1. Y2IrSi2 (space group P4/mbm): r²SCAN resistivity × MFP, worst axis 19.5 ×10⁻¹⁶ Ω m²